Calculated properties

Q: What does ωB97M-V without VV10//ωB97X-D3(BJ) give for gaseous Si(SiH3) (name: (silyl)silicon)?
A: The net dipole moment is 0.40 D.

Q: What does PBE0-D3(BJ) give for gaseous AlBr?
A: The molecular dipole is 1.69 D, the E_HOMO is -6.93 eV, the computed frontier orbital energy gap is 5.15 eV, the zero-point vibration energy is 2.2 kJ mol⁻¹ and the S°(298 K) is 240 J/(mol K).

Q: What does ωB97X-D3(BJ) give for gaseous Ru(CH3O)Cp?
A: The net dipole moment is 1.23 D.

Q: What does ωB97X-D3(BJ) give for gaseous SiCl3OCH(CH3)2?
A: The net dipole moment is 2.37 D.

Task: estimate the ωB97M-V without VV10//ωB97X-D3(BJ) result for gaseous (SiMe2OMe)2O (name: 1,3-dimethoxytetramethyldisiloxane).
Answer: net dipole moment 0.59 D and isotropic static electronic polarizability 19.4 Å^3

Q: What does PBE0-D3(BJ) give for gaseous TiEt(OMe)3?
A: The permanent electric dipole moment is 1.66 D, the E_HOMO is -6.68 eV, the computed E_LUMO − E_HOMO is 6.20 eV, the zero point energy is 495.6 kJ mol⁻¹, the S°(298 K) is 531 J/(mol K) and the calculated harmonic wavenumber of the strongest IR absorption band is 1206 1/cm.

Q: What does scalar-relativistic r²SCAN give for an isolated Be⁰–Br⁰ atom pair (lowest electronic state located, positive if the negative end points away from Br)?
A: The dipole moment at R = 0.1 Å is 1.26 D, the dipole moment at R = 0.125 Å is 0.93 D, the dipole moment at R = 0.15 Å is 0.69 D, the dipole moment at R = 0.2 Å is 0.42 D, the dipole moment at R = 0.25 Å is 0.51 D and the dipole moment at R = 0.3 Å is 0.64 D.

Task: estimate the PBE0-D3(BJ) result for gaseous Al(CH2CHCH2)I2.
Answer: molecular dipole 2.45 D, E_HOMO -7.17 eV, computed frontier orbital energy gap 5.75 eV, zero-point vibration energy 189.3 kJ mol⁻¹ and S°(298 K) 416 J/(mol K)

Task: estimate the ωB97M-V without VV10//ωB97X-D3(BJ) result for gaseous BMe2Et (name: ethyldimethylborane).
Answer: net dipole moment 0.05 D

Task: estimate the ωB97M-V without VV10//ωB97X-D3(BJ) result for gaseous MoO2HCl (name: chlorohydridodioxomolybdenum).
Answer: net dipole moment 1.48 D

Task: estimate the PBE0-D3(BJ) result for gaseous SiF3(NHiPr).
Answer: permanent electric dipole moment 3.13 D, E_HOMO -7.74 eV, computed E_LUMO − E_HOMO 7.37 eV, zero point energy 316.9 kJ mol⁻¹, S°(298 K) 414 J/(mol K) and calculated harmonic wavenumber of the strongest IR absorption band 954 1/cm

Q: What does PBE0-D3(BJ) give for gaseous SiMe(NMe2)3?
A: The permanent electric dipole moment is 0.22 D, the E_HOMO is -5.94 eV, the computed E_LUMO − E_HOMO is 5.69 eV, the zero point energy is 749.2 kJ mol⁻¹, the S°(298 K) is 527 J/(mol K) and the calculated harmonic wavenumber of the strongest IR absorption band is 2968 1/cm.

Q: What does ωB97M-V without VV10//ωB97X-D3(BJ) give for gaseous GeMeBr2 (name: dibromo(methyl)germanium)?
A: The net dipole moment is 2.57 D.

Task: estimate the scalar-relativistic r²SCAN result for an isolated pair of neutral P and Tc atoms (lowest electronic state found, positive if the Tc end is positive).
Answer: dipole moment at R = 0.5 Å -2.26 D, dipole moment at R = 0.6 Å 2.72 D, dipole moment at R = 0.7 Å 2.95 D, dipole moment at R = 0.8 Å 3.03 D, dipole moment at R = 0.9 Å 1.68 D and dipole moment at R = 1 Å 1.72 D

Task: estimate the ωB97X-D3(BJ) result for gaseous Ir(SiH3)2(acac)(CO) (acac: acetylacetonate).
Answer: net dipole moment 5.02 D

Q: What does ωB97X-D3(BJ) give for gaseous Hf(OC6H5)Cl3?
A: The net dipole moment is 2.77 D.